Al2BAs3 [P3m1, trigonal], +3% biaxial strain in the (0001) plane, other dimensions held
functional: MACE-MPA-0 (machine-learned potential)
energy difference ΔE with respect to the unstrained lattice: 20.65 meV atom⁻¹
mean in-plane stress σ∥ (positive = tensile): 5.118 GPa

SiO2 [Ibam, orthorhombic], -3.6% uniaxial strain along [100]
functional: r²SCAN
lowest Γ-point phonon frequency excluding acoustic modes (imaginary reported as negative): -39.81 cm⁻¹
average high-frequency dielectric constant: 2.398
zero-frequency electronic refractive index (directional average): 1.548
measured: unstrained SiO2 (amorphous): electronic permittivity 2.098 (extrapolated from visible refractive index, refractive index dispersion); unstrained SiO2 (amorphous, fused silica glass): refractive index 1.458 (at 589 nm)